DFT results

Experimentally, In2Se3 (phase not stated) has a formation enthalpy of -345.6 kJ/mol, or -0.7164 eV/atom (298 K). orthorhombic diindium triselenide (In2Se3) (Fddd) was studied in r2SCAN+rVV10, where its E_form equals -0.65 eV atom⁻¹. Within r2SCAN+U, hexagonal FeRhO3 (P63/mmc) (remark: the magnetic order is undecided) is found to have a maximum local magnetic moment of 3.76 Bohr magnetons, a saturation magnetisation μ_0M_s of 0.36 T and an E(lowest non-FM order) − E(FM) of -262 meV per magnetic atom. rhombohedral Fe3PtAl3Si (R3) (double counting: fixed, bands: pbesol, kelvin: 600) was studied in PBEsol+DMFT at 600 K with a fixed double counting, where its spectral weight on magnetic ions normalised to the total at the poorer edge of the DMFT energy gap, assigned 0 if there is no gap or a broad band sets it equals 0.00 %. monoclinic Hg4PoTe3 (Cm) was studied in r2SCAN+rVV10, where its density equals 8.43 g/cm3 and its E_coh per atom equals 1.74 eV atom⁻¹.